First-principles data

Formula	System	Method	Remark	Result
silicon oxidation by aqueous H₂O₂ in the cluster approximation (Si-Si bond of SiHF₂-SiH₃)	3 further explicit waters, etchant at 1 mol/L, multistep oxidation	ωB97M-V/SMD//B3LYP-D4	this method missed its lab check	Gibbs energy barrier at 25 °C (largest rise from the reactants or any minimum reached first) 61.0 kJ/mol; log10 of the Eyring rate per bond in s⁻¹ (25 °C, 1 mol/L of etchant) 2.1; log10 of the second-order Eyring rate constant per bond in L mol⁻¹ s⁻¹ (25 °C, dilute limit) 2.1
breaking of the W-O bond in a cluster model of WO₃, WO₂(OH)-OWO₂OH, on reaction with H₃PO₄ in the aqueous phase	3 further explicit waters, etchant at 1 mol/L, a path on which the metal first binds the new group	LC-ωPBE-D3(BJ)/SMD//B3LYP-D4	this method missed its lab check; rough, as its top isn't a saddle; the metal has fewer neighbors than in many solids, so may react far more easily than its film; the metal may hold too few waters; ωB97M-V's barriers on metals are below measured ones; forms with a further bridge, which can be much lower, were left out	Gibbs energy barrier at 25 °C (largest rise from the reactants or any minimum reached first) 35.7 kJ/mol; log10 of the Eyring rate per bond in s⁻¹ (25 °C, 1 mol/L of etchant) 6.5
aqueous cleavage of the Si-C bond of Si(OH)3-CH2OH (a cluster model of a low-k film, as made or after a plasma) by OH⁻	3 further explicit waters, etchant at 1 mol/L, associative path	DLPNO-CCSD(T)/CBS//B3LYP-D4 plus ωB97M-V/SMD solvation	this method missed its lab check	Gibbs energy barrier at 25 °C (largest rise from the reactants or any minimum reached first) 113.6 kJ/mol; log10 of the Eyring rate per bond in s⁻¹ (25 °C, 1 mol/L of etchant) -7.1
the aqueous cleavage of the Si-O bond of SiF3-OSi(NH2)3 (a cluster model of silicon oxynitride) by HF2⁻	3 further explicit waters, etchant at 1 mol/L, an alternative to the lowest path found, associative path	LC-ωPBE-D3(BJ)/SMD//B3LYP-D4	this method missed its lab check; rough, as a constrained structure stands in for a saddle	Gibbs energy barrier at 25 °C (largest rise from the reactants or any minimum reached first) 62.8 kJ/mol
Ge–Si bond oxidation by H₂O₂ in aqueous solution for the Ge(OSiH₃)₂(SiH₃)-SiH₃ cluster model of SiGe beneath its native oxide	3 further explicit waters, etchant at 1 mol/L, multistep oxidation	PBE0-D3(BJ)/SMD//B3LYP-D4	this method missed its lab check; ωB97M-V's barriers for Ge and SiGe are far above those from measured etch rates	Gibbs energy barrier at 25 °C (largest rise from the reactants or any minimum reached first) 90.2 kJ/mol; log10 of the Eyring rate per bond in s⁻¹ (25 °C, 1 mol/L of etchant) -3.0
cleavage of the Si–N bond of the silicon nitride cluster model Si(NH₂)₃-NHSiF₃ by HF in aqueous solution	3 further explicit waters, etchant at 1 mol/L, associative path	ωB97M-V/C-PCM//B3LYP-D4	this method missed its lab check; probably overstates the barrier, as another protonated group would leave first; ωB97M-V's Si-N barriers are far below those from measured etch rates	Gibbs energy barrier at 25 °C (largest rise from the reactants or any minimum reached first) 85.3 kJ/mol; log10 of the Eyring rate per bond in s⁻¹ (25 °C, 1 mol/L of etchant) -2.1
breaking of the Ge-Si bond in a cluster model of SiGe, GeH(OH)₂-SiH₃, on reaction with HF in the aqueous phase	3 further explicit waters, etchant at 1 mol/L, associative path	DLPNO-CCSD(T)/CBS//B3LYP-D4 plus ωB97M-V/SMD solvation	this method missed its lab check; ωB97M-V's barriers for Ge and SiGe are far above those from measured etch rates	Gibbs energy barrier at 25 °C (largest rise from the reactants or any minimum reached first) 173.2 kJ/mol; log10 of the Eyring rate per bond in s⁻¹ (25 °C, 1 mol/L of etchant) -17.5
the aqueous cleavage of the Si-O bond of Si(OSiH3)(OH)2-OSiH3 (a cluster model of SiO2) by HF with HCl	3 further explicit waters, etchant at 1 mol/L, its parts already together, an alternative to the lowest path found, associative path	ωB97M-V/SMD//B3LYP-D4	this method missed its lab check	Gibbs energy barrier at 25 °C (largest rise from the reactants or any minimum reached first) 61.9 kJ/mol
aqueous-phase Ge–Ge cleavage reaction of GeH₂(GeH₃)-GeH₃ (a cluster model for Ge) with NH₃	3 further explicit waters, etchant at 1 mol/L, an alternative to the lowest path found, direct path with no adduct	LC-ωPBE-D3(BJ)/SMD//B3LYP-D4	this method missed its lab check; rough, as a constrained structure stands in for a saddle; ωB97M-V's barriers for Ge and SiGe are far above those from measured etch rates	Gibbs energy barrier at 25 °C (largest rise from the reactants or any minimum reached first) 159.0 kJ/mol
bond-cleaving attack of water, assisted by F⁻, on the Si–N bond of the Si3N4 cluster model Si(NHSiH₃)₂F-NHSiH₃ in the aqueous phase	3 further explicit waters, etchant at 1 mol/L, associative path	r²SCAN-D4/SMD//B3LYP-D4	this method missed its lab check; ωB97M-V's Si-N barriers are far below those from measured etch rates	Gibbs energy barrier at 25 °C (largest rise from the reactants or any minimum reached first) 56.8 kJ/mol; log10 of the Eyring rate per bond in s⁻¹ (25 °C, 1 mol/L of etchant) 2.8
H₃O⁺-mediated hydrolysis of the Si–C bond of the SiC or SiCO model cluster Si(OH)₃-CH₂SiH₃ in water	6 further explicit waters, etchant at 1 mol/L, direct path with no adduct	LC-ωPBE-D3(BJ)/SMD//B3LYP-D4	this method missed its lab check; probably too high, as the hydronium must stay beside the bond	Gibbs energy barrier at 25 °C (largest rise from the reactants or any minimum reached first) 157.7 kJ/mol; log10 of the Eyring rate per bond in s⁻¹ (25 °C, 1 mol/L of etchant) -14.8
acid hydrolysis of the Si-O bond in SiF₃-OB(OH)₂ (a borosilicate glass cluster model) with H₃O⁺ in aqueous solution	3 further explicit waters, etchant at 1 mol/L, associative path	ωB97M-V/SMD//B3LYP-D4	this method missed its lab check; a lower path may exist; probably too high, as the hydronium must stay beside the bond	Gibbs energy barrier at 25 °C (largest rise from the reactants or any minimum reached first) 65.4 kJ/mol; log10 of the Eyring rate per bond in s⁻¹ (25 °C, 1 mol/L of etchant) 1.3; log10 of the second-order Eyring rate constant per bond in L mol⁻¹ s⁻¹ (25 °C, dilute limit) 1.3